Formula & Case & Method & Remark & Lower bound of log10 of the TiN(100)-to-SiO2 uptake-rate ratio at 250 °C & Lower bound of log10 of the TiN(100)-to-SiO2 uptake-rate ratio at 400 °C & Lower bound of log10 of the TiN(100)-to-SiO2 uptake-rate ratio at 550 °C & log10 of the TiN(100)/SiO2 uptake rate ratio, upper limit, at 250 °C & log10 of the TiN(100)/SiO2 uptake rate ratio, upper limit, at 400 °C & log10 of the TiN(100)/SiO2 uptake rate ratio, upper limit, at 550 °C \\
\hline
clean TiN(100) vs. a-SiO2 with 4.1 OH/nm² & initial uptake of MoO2Br2 after the inhibitor aniline (100 Pa; a full layer wherever it stays), p_precursor = 10 Pa & transition-state theory on r2SCAN+rVV10 (no better than guessing on published processes) & this method missed its lab check on sticking probabilities; first steps on ideal surfaces, not a film's selectivity; one patch of a glass that a learned potential made; the limits are for a further step that takes 1 s or no time; the slab has a lower form; this approach missed its lab check on selectivity; uptake on TiN(100) is rough & -8.5 & -6.6 & -5.3 & -6.0 & -4.6 & -3.8 \\